Simulation summary

At the r2SCAN+rVV10 level, Co/wurtzite ZnO(10-10) (single adatom, bare surface) (remark: this method missed its lab check on metal adatoms; functionals disagree on its spin) shows an adsorption energy from the free atom (negative if bound) of -2.478 eV. At the PBEsol on HSE06 geometries level, Si on Hf's site next to Si on Hf's site in monoclinic HfO2 in P21/c (charge -1, spin 1/2, about C1 symmetry, nucleus: Si with 3 O at 1.67 to 1.70 Å, part of the defect and with the most spin) (remark: this charge is never the stable one; the isotropic part lacks core polarization) shows an isotropic ²⁹Si hyperfine coupling a of -1533 MHz and an axial ²⁹Si hyperfine coupling b (A∥ = a + 2b) of -52.8 MHz. According to r2SCAN+rVV10, a single Rh adatom at an A step (with a square microfacet) of Pt(111) (remark: this method missed its lab check on barriers; functionals disagree on its spin; the slab's magnetism may be an artefact) has a hopping barrier on the upper terrace of 0.184 eV, a hopping barrier along the step's foot of 0.783 eV, a barrier for descending the step by a hop, from its upper edge of 0.488 eV, a Ehrlich-Schwoebel barrier by a hop (descent saddle less terrace saddle) of 0.130 eV, a barrier for descending the step by exchange, from its upper edge of 0.260 eV and a Ehrlich-Schwoebel barrier by exchange (descent saddle less terrace saddle) of -0.098 eV. According to r2SCAN+rVV10, a polar Pca2_1 ZrO2(001) slab between the (110) faces of two molybdenum electrodes shorted together (8 cation planes thick, bcc Mo strained to fit the film, abrupt single-domain model, polarization counted from cubic fluorite, with 1/2 O removed for each outermost cation at its top interface, polarized away from the top interface, at the interface that the polarization points away from) (remark: not checked against measurements) has an areal density of contacts from the film's O to the electrode's Mo of 8.8 per nm², a shortest length of contacts from the film's O to the electrode's Mo of 2.08 Å, a mean length of contacts from the film's O to the electrode's Mo of 2.16 Å, an areal density of contacts from the film's Zr to the electrode's Mo of 26.3 per nm², a shortest length of contacts from the film's Zr to the electrode's Mo of 2.76 Å and a mean length of contacts from the film's Zr to the electrode's Mo of 3.36 Å. At the HISS level, C on La's site in hexagonal La2O3 in P-3m1 (net spin 0 μB at charge -1 and 1 μB at charge -2, in a metastable form at charge -1) (remark: it has rearranged away from the named sites; one charge is never the lowest (negative U); the same atoms are lower as another defect; the host also self-traps holes; from an extrapolated curve; such barriers missed their lab check, and real ones can be far lower) shows a Marcus capture barrier (hole capture at charge -2) of 2.27 eV. According to TASK on r2SCAN geometries, Se-substituted SiGe (F-43m, 3.12% Se occupancy on the Si site, 7.3×10²⁰ cm⁻³) (ordered alloy, periodic dopants (q = 0, site sym. -43m), undoped r2SCAN cell, w/o SOC) (remark: not checked against measurements; its carriers are neither clearly free nor bound) has a theoretical mean energy of the impurity band in the gap (above the valence band edge) of 0.95 eV, a theoretical bottom of the impurity band in the gap (above the valence band edge) of 0.47 eV, a theoretical top of the impurity band in the gap (above the valence band edge) of 1.13 eV, a filling of the impurity band in the gap of 97 %, a share on Se of the impurity band in the gap of 12 % and a share on Se's neighbors of the impurity band in the gap of 45 %. According to DFT (r2SCAN), a Zn atom (bonded to 5 O; 3.98 Å from the defect) at an O vacancy holding one H (charge -1; as H on metal; the missing O was bonded to 1 Ga and 3 Zn; nearest metals Zn at 1.8 Å, Zn at 1.9 Å, Zn at 1.9 Å, Ga at 2.3 Å and Zn at 3.2 Å) in gallium zinc oxide (amorphous, 1 Ga per 2 Zn) (remark: such values missed their lab check; a learned potential made the glass; metals trap two of the electrons, and in HSE06 such forms are almost never as stable as charge +1) has a quadrupole coupling C_Q of ⁶⁷Zn of 18.9 MHz and a field-gradient asymmetry η of 0.31. According to r2SCAN+rVV10, polar orthorhombic HfO2 (space group 29) with cation-site Ca at 6.25% and compensating O vacancies on 3.12% of the O sublattice (uniform switching with polar-spacer interchange, (111) film, ε_biax = +2%, one quasirandom Hf30Ca2O62 cell) (remark: not checked against measurements) has a switching barrier of 44.9 meV per formula unit, an energy of the reversed state relative to the start, with the dopants left in place of 30.4 meV per formula unit, a spontaneous polarization (half the charge switched along c) of 38.9 μC/cm² and a spontaneous polarization (normal to the film) of 22.0 μC/cm². According to DD-PBE0 on HSE06 geometries, a nearest-neighbor Zn_In–F_O pair in bixbyite In2O3 in Ia-3 (charge +1, spin 1/2, on the In site with 6 O at a mean 2.19 Å, about C1 symmetry, nucleus: In with 6 O at 2.12 to 2.38 Å, 2.38 Å from the atom with the most spin) has a quadrupole coupling eQVzz/h of ¹¹⁵In of -117 MHz and a net spin on the atom (in its Voronoi cell) of -0.003 electrons. At the LAK on r2SCAN geometries level, an O atom (bonded to 1 In and 2 Ga; to 1 In and 3 Ga without the defect; 2.75 Å from the defect) at an O vacancy holding one H (charge -1; as H on metal; the missing O was bonded to 1 In and 2 Ga; nearest metals Ga at 1.7 Å, In at 1.9 Å, Ga at 2.1 Å, Ga at 3.1 Å and Ga at 3.6 Å) in amorphous In-Ga oxide (In:Ga = 1:5) (remark: such values missed their lab check; a learned potential made the glass; metals trap two of the electrons, and in HSE06 such forms are almost never as stable as charge +1) shows a quadrupole coupling C_Q of ¹⁷O of 4.16 MHz. At the ωB97M-V/C-PCM//B3LYP-D4 level, the Si–N bond-breaking reaction between H3PO4 and SiF3-NHSi(NH2)3 (silicon nitride in the cluster approximation) under aqueous conditions (3 additional explicit water molecules, 1 M etchant, associative pathway, not the lowest path found) (remark: this method missed its lab check; ωB97M-V's Si-N barriers are far below those from measured etch rates) shows a Gibbs energy barrier at 25 °C (largest rise from the reactants or any minimum reached first) of 46.6 kJ/mol. According to RPBE on r2SCAN geometries, Re at an Ti site in a-Ti35Al15N50 (averaged over the different sites) (remark: not checked against measurements; a learned potential made the glass) has a substitution energy (against bulk Re and bulk Ti) of 3.21 eV. According to DFT (PBEsol), random substitution of ruthenium by tungsten in Ru in P6_3/mmc (defect-to-lattice-site ratio 3.1:100) has a density of states at the Fermi level of 0.83 states/(eV atom). At the r2SCAN+rVV10 level, MoF6 on the bare GaN(10-10) surface (molecularly adsorbed at 1.01 per nm²) shows a shortest bond from adsorbate F to surface Ga of 1.95 Å, a shortest bond from adsorbate Mo to surface N of 1.88 Å and a largest change in Mo-F bond length on adsorption of 0.287 Å. At the DFT (r2SCAN) level, a nearest-neighbor V_Ag–Al_Ag pair in 3C-Ag (at the energy minimum of the migration path) (remark: a rival form or path lies close; the same calculation in PBEsol missed its lab check) shows a relaxation volume of -8.1 Å³. According to PBEsol on HSE06 geometries, the point defect Al_Y in cubic Y2O3 in Ia-3 (charge +2, spin 1, on the Y site with 6 O at a mean 2.28 Å, about C2 symmetry, nucleus: O with 1 Al at 1.85 Å and 3 Y at 2.43 to 2.66 Å, 2.81 Å from the atom with the most spin, mean of 2 alike) has an isotropic ¹⁷O hyperfine coupling a of -3.77 MHz, an axial ¹⁷O hyperfine coupling b (A∥ = a + 2b) of -7.87 MHz, a quadrupole coupling eQVzz/h of ¹⁷O of -1.38 MHz and a net spin on the atom (in its Voronoi cell) of 0.169 electrons. At the r2SCAN-D4/SMD//B3LYP-D4 level, the aqueous cleavage of the Al-O bond of Al(OH)2(H2O)-OAl(OH)2(H2O) (a cluster model of Al2O3) by HO2⁻ (keeping its O-O bond) (3 further explicit waters, etchant at 1 mol/L, a path on which the metal first binds the new group) (remark: this method missed its lab check; includes the metal's uptake of water; the metal may hold too few waters; forms with a further bridge, which can be much lower, were left out) shows a Gibbs energy of the first intermediate relative to the separated reactants (with the bond whole and a new group other than water on the metal, 25 °C) of -39.6 kJ/mol. According to DFT (r2SCAN), an In atom (bonded to 6 O; 2.52 Å from the defect) at interstitial H (charge -1; as a hydroxyl; nearest metals Zn at 2.5 Å, In at 2.5 Å, Zn at 2.5 Å, Zn at 2.6 Å and In at 2.7 Å) in amorphous In-Ga-Zn-O (In:Ga:Zn = 2:1:3) (remark: such values missed their lab check, which had only other elements; a learned potential made the glass; it may ionize in a larger cell; metals trap two of the electrons, and in HSE06 such forms are almost never as stable as charge +1) has a quadrupole coupling C_Q of ¹¹⁵In of 116 MHz and a field-gradient asymmetry η of 0.27. At the r2SCAN+rVV10 level, the reaction O-Al(NMe2)2* + NH3 → O-Al(NH2)(NMe2)* + HNMe2 (co-reactant's ligand exchange; following O-H* + Al(NMe2)3 → O-Al(NMe2)2* + HNMe2; the grafted Al is bonded to one O and one OH of the surface) on α-cristobalite SiO2(101) surface with 4.9 single silanol groups/nm² (A_cell = 1.63 nm²) shows a length of the new Al-N bond in the product of 1.81 Å and a length of the new H-O bond in the product of 0.97 Å. At the PBEsol ΔSCF on r2SCAN+rVV10 geometries level, a C atom (bonded to 3 H and Pt, and to Rh of the surface) of intact adsorbed Pt(MeCp)Me3 on bare Rh(111) (coverage 1.01 per nm²) (remark: not checked against measurements; partly dissociated, with a bond stretched by over 18%) shows a core-level C 1s binding-energy shift (relative to C bonded to 3 H and Pt in gaseous Pt(MeCp)Me3, after adding the adsorbate-free surface's work function) of -0.61 eV. According to DD-PBE0 on HSE06 geometries, the point defect W_C in C in Fd-3m (charge 0, spin 1, about Td symmetry, nucleus: C with 4 C at 1.52 to 1.55 Å, 3.94 Å from the atom with the most spin, mean of 12 alike) has an isotropic ¹³C hyperfine coupling a of 1.57 MHz, an axial ¹³C hyperfine coupling b (A∥ = a + 2b) of 0.45 MHz and a net spin on the atom (in its Voronoi cell) of 0.004 electrons. According to DFT (LDA), a 6-layer WS2 film with AbA CaC AbA CaC AbA BcB layer stacking (bottom-up stacking notation, uppercase anions) (remark: not checked against measurements) has a valence band maximum relative to the vacuum above of -5.369 eV and a conduction band minimum relative to the vacuum above of -4.440 eV. At the DFT (LDA) level, bilayer MoSi2N4 in the parallel AbBcBbA BcCaCcB configuration (compressive normal stress of 4 GPa across the layers, letters run bottom to top, capital letters denote anions) (remark: not checked against measurements) shows a valence band maximum relative to the vacuum above of -5.167 eV and a conduction band minimum relative to the vacuum above of -3.781 eV. At the RPBE//rev-vdW-DF2 level, cyclo[C(CH2CH3)(SiH2)CHCHCHCH]* → EtCp* + SiH2* on Co/Si-terminated CoSi2(110) (remark: not checked against measurements) shows a reaction energy (each species adsorbed separately) of -0.07 eV. According to optB88-vdW//rev-vdW-DF2, AlCpCl2(ads) → AlCl2(ads) + C5H5(ads) on Al/Ru-terminated RuAl (110) (remark: the same calculation in rev-vdW-DF2 missed its lab check; an adsorbate's ring lies on the surface, and has nearly left its metal) has an activation barrier from the adsorbed reactant of 0.48 eV. At the DFT (r2SCAN) level, an O atom (bonded to 2 In and 2 Zn; 3.07 Å from the defect) at an O vacancy (charge 0; the missing O was bonded to 2 In and 2 Zn; nearest metals Zn at 1.5 Å, In at 1.9 Å, In at 2.0 Å, Zn at 2.9 Å and Zn at 3.5 Å) in amorphous In-Ga-Zn oxide (In:Ga:Zn = 5:1:3) (remark: not checked against measurements; a learned potential made the glass; the structure isn't a minimum in HSE06; with the core hole its sign may differ) shows an initial-state O 1s binding-energy shift (relative to its element's mean in the defect-free film) of -0.21 eV and an initial-state O 1s binding-energy shift (relative to the same atom without the defect) of -0.19 eV. According to PBEsol on r2SCAN+rVV10 geometries, perovskite BaTiO3 with 2 Nd substituting for Ba and 1 Ba vacancy per 8 formula units (lowest-energy configuration found, zero stress, space group P4mm, pseudocubic axes with a ≤ b ≤ c) (remark: not checked against measurements) has a mean Born effective charge of Ba along a of 2.76 e, a mean Born effective charge of Ba along b of 2.76 e, a mean Born effective charge of Ba along c of 2.80 e, a mean Born effective charge of Nd along a of 4.10 e, a mean Born effective charge of Nd along b of 4.10 e and a mean Born effective charge of Nd along c of 4.27 e. At the RPBE//r2SCAN+rVV10 level, the etch step CF4(g) → CF3 (on 1 O and 1 Sr) + F (on 4 Sr and 1 Ti), with the surface's Ti-O, Sr-O and Sr-O parted (CF4 breaking its C-F bond) on pristine tetragonal SrTiO3(001) with SrO termination (1.21 nm² slab cell) (remark: not checked against measurements) shows an activation barrier (from the adsorbed state) of 1.79 eV, a transition-state energy (relative to the separated reactants) of 1.88 eV, a reverse barrier of 4.81 eV and an overall barrier (largest rise from any state to a later one) of 1.88 eV. At the HSE06 on r2SCAN geometries level, an O atom (bonded to 3 Ga; 3.31 Å from the defect) at an O vacancy (charge 0; the missing O was bonded to 3 Ga and 1 Zn; nearest metals Ga at 1.4 Å, Ga at 1.8 Å, Zn at 2.6 Å, Ga at 2.8 Å and Ga at 3.5 Å) in amorphous Ga-Zn oxide (Ga:Zn = 5:1) (remark: such values missed their lab check; a learned potential made the glass; includes a lasting rearrangement of the glass) shows a quadrupole coupling C_Q of ¹⁷O of 5.07 MHz. At the HSE06 on r2SCAN geometries level, a Ga atom (bonded to 4 O; 1.98 Å from the defect) at an O vacancy (charge +2; the missing O was bonded to 2 Ga and 1 Zn; nearest metals Ga at 1.7 Å, Ga at 2.0 Å, Zn at 2.3 Å, Ga at 2.6 Å and Ga at 2.7 Å) in gallium zinc oxide (amorphous, 1 Ga per 1 Zn) (remark: such values missed their lab check; a learned potential made the glass) shows a quadrupole coupling C_Q of ⁷¹Ga of 27.2 MHz. At the optB88-vdW//rev-vdW-DF2 level, the decomposition of surface-bound (CH3)2NNH2 to surface-bound CH3N(CH2)NH2 and H on Ir(111) with 2.9 coadsorbed CH2CHCH2 per nm² (slab cell with a surface area of 1.03 nm²) (remark: the same calculation in rev-vdW-DF2 missed its lab check on clean surfaces' barriers; the layer rearranges into a higher form than its reference, and a lower one may exist; any barrier to entering the layer is left out) shows an energy of the transition state relative to the gas-phase reactant of -0.38 eV. According to LAK on r2SCAN geometries, an O atom (bonded to 1 In and 2 Ga; to 2 In and 2 Ga without the defect; 3.87 Å from the defect) at an O vacancy (charge +2; the missing O was bonded to 2 In and 1 Ga; nearest metals Ga at 2.2 Å, In at 2.3 Å, In at 2.4 Å, Zn at 3.0 Å and In at 3.0 Å) in amorphous In-Ga-Zn-O (In:Ga:Zn = 4:1:1) (remark: such values missed their lab check; a learned potential made the glass; includes a lasting rearrangement of the glass) has a quadrupole coupling C_Q of ¹⁷O of 5.62 MHz.